Crystal	Case	Theory	Remark	Result
Mg on Hf's site near the interface of monoclinic HfO2(001) on amorphous SiO2	in monoclinic HfO₂, 1.2 Å from interface 2, at a 7-O coordinated site	hybrid DFT (HSE06)	one site in one model; this method missed its lab check	a_iso (17O, atom with the most spin, q = +1) -41.2 MHz
O vacancy with added NH near the a-La₂O₃/a-SiO₂ interface	distance from interface 1 into the amorphous La₂O₃: 0.5 Å	hybrid DFT (HSE06)	one site in one model; this method missed its lab check	a_iso (17O, atom with the most spin, q = +1) -79.4 MHz
O_i near the a-Al₂O₃/a-InGaZn₄O₇ interface	0.7 Å into the amorphous Al2O3 from interface 1, bonded to 1 Al + 3 Zn at charge +1, bonded to 1 Al + 1 Ga + 1 Zn at charge -2	hybrid DFT (HSE06)	one site in one model; the defect moves or rebonds away from this site; its depth differs with its charge; this method missed its lab check	a_iso (17O, atom with the most spin, q = +1) -52.5 MHz
Zn on Hf's site near the interface of amorphous HfO2 on amorphous InGaZnO4	1.3 Å into the amorphous HfO2 from interface 2, at a site bonded to 6 O	hybrid DFT (HSE06)	one site in one model; this method missed its lab check	a_iso (17O, atom with the most spin, q = -1) -45.0 MHz
O vacancy with added S near the amorphous HfO₂/amorphous In₂O₃ interface	distance from interface 1 into the amorphous In₂O₃: 6.5 Å	hybrid DFT (HSE06)	one site in one model; this method missed its lab check	a_iso (17O, atom with the most spin, q = +1) -76.7 MHz
interstitial O near the interface of amorphous Al2O3 on amorphous SiO2	5.5 Å into the amorphous Al2O3 from interface 2, bonded to 1 O at charge +2, bonded to 2 Al at charge -2	hybrid DFT (HSE06)	one site in one model; this method missed its lab check	a_iso (17O, atom with the most spin, q = +1) -51.8 MHz
an O vacancy with added 2 F near the interface of amorphous ZrO2 on amorphous Al2O3	0.1 Å into the amorphous Al2O3 from interface 1	hybrid DFT (HSE06)	one site in one model; its depth differs with its charge; this method missed its lab check	a_iso (17O, atom with the most spin, q = +1) -73.8 MHz
defect complex of Mg_Ga and H near the interface of amorphous SiO₂ on amorphous InGaZnO₄	distance from interface 1 into the amorphous InGaZnO₄: 2.7 Å	hybrid DFT (HSE06)	one site in one model; this method missed its lab check	a_iso (17O, atom with the most spin, q = +1) -53.8 MHz
La_Hf near the a-HfO₂/a-InGaZn₄O₇ interface	z = 0.8 Å into a-HfO₂ (z = 0 at interface 1), bonding neighbors: 5 O	hybrid DFT (HSE06)	one site in one model; this method missed its lab check	a_iso (17O, atom with the most spin, q = 0) -86.1 MHz
O_i near the m-ZrO₂(001)/a-SiO₂ interface	2.4 Å into the monoclinic ZrO2 from interface 1, bonded to 1 O at charge +2, bonded to 1 Si + 1 Zr at charge -2	hybrid DFT (HSE06)	one site in one model; the defect moves or rebonds away from this site; this method missed its lab check	a_iso (17O, atom with the most spin, q = -1) -68.3 MHz